First-principles data

orthorhombic BaMgF$_4$ (Cmc2$_1$, #36) was studied in optB86b-vdW, where its elastic constant C33 equals 97.0 GPa, its elastic constant C44 equals 22.7 GPa and its elastic constant C66 equals 31.7 GPa.
When Hf2InC (P63/mmc) is measured, the Debye temperature is 330 K (211 MAX phase, calorimetric). Hf2InC MAX phase (P63/mmc) was studied in optB88-vdW, where its longitudinal speed of sound equals 4.76 km/s, its transverse speed of sound equals 2.85 km/s and its Debye temperature equals 360 K.